amorphous InGaZnO4, In atom (bonded to 6 O; 3.70 Å from the defect) at an O vacancy (charge +2; the missing O was bonded to 3 In and 1 Zn; nearest metals In at 2.1 Å, Zn at 2.2 Å, In at 2.4 Å, In at 2.9 Å and Ga at 3.0 Å) by r2SCAN meta-GGA (remark: such values missed their lab check, which had only other elements; a learned potential made the glass) → quadrupole coupling C_Q of ¹¹⁵In 180 MHz, field-gradient asymmetry η 0.47